DFT results

Task: estimate the RPBE result for Sc solute atom at the [001] symmetric tilt Σ5 (310) grain boundary in face-centred cubic Cu (one solute atom per 0.81 nm²) (remark: the same calculation in r2SCAN missed its lab check).
Answer: segregation energy from a substitutional site in bulk Cu (negative if bound) (most stable site) -1.22 eV